The Os_{Hf} defect in monoclinic HfO2 (net spin 2 μB at charge 0 and 1 μB at charge -1) was studied in HISS (remark: such values missed their lab check), where its ΔE_rel at q = 0, initial geometry q = -1 equals 0.92 eV, its Huang-Rhys parameter for charge state 0, from the relaxed geometry of charge state -1 equals 17, its effective harmonic phonon energy of the q = 0 potential energy curve in the 0/-1 configuration coordinate diagram equals 48 meV, its ΔE_rel at q = -1, initial geometry q = 0 equals 0.93 eV, its Huang-Rhys parameter for charge state -1, from the relaxed geometry of charge state 0 equals 17 and its effective harmonic phonon energy of the q = -1 potential energy curve in the 0/-1 configuration coordinate diagram equals 47 meV.